Simulation summary

With HSE06 ΔSCF on r2SCAN geometries, we obtain for the As-In pair (As_Te–In_Cd) in zinc-blende cadmium(II) telluride (space group F-43m) (charge 0, atom: Cd with 1 As at 2.62 Å and 3 Te at 2.87 to 2.88 Å, 2.6 Å from the defect) (remark: such values missed their lab check, which had only other elements) a Cd 3d core-level shift relative to the perfect crystal of -0.24 eV.